formula  symmetry  case  functional  result
orthorhombic CdAs  No. 61  temperature: 300  Boltzmann equation in PET-MAD, on a structure that the potential relaxed and DFT didn't  relative coherence contribution to the lattice thermal conductivity at room temperature (BTE, machine-learned potential) 9.05 %; four-phonon scattering fraction for heat-carrying phonons at room temperature (BTE, MLIP) 12.0 %; Λ_50 at room temperature (phonon BTE, MLIP) 40.1 nm; phonon thermal conductivity along a at room temperature from the BTE with MLIP force constants 1.27 W/m-K; κ_lat along the b axis at room temperature from the phonon Boltzmann equation with a machine-learned potential 1.39 W/m-K; phonon thermal conductivity along the c axis at room temperature from the BTE with an ML potential 1.59 W/m-K
chalcopyrite CuBSe2  -  -  DD-RSH-CAM with spin-orbit coupling  theoretical smallest vertical gap relative to the band gap E_g, both from DD-RSH-CAM 0.00 eV